Calculated properties

formula	space group	case	functional	remark	result
Hg1 Sn1 Zn2	Cm	-	MACE-MPA-0 (machine-learned potential)	-	E_f 0.12 eV per atom
Mo2 S5 Se3 W2	-	two-dimensional crystal	r²SCAN	doubtful	VBM depth below vacuum 5.51 eV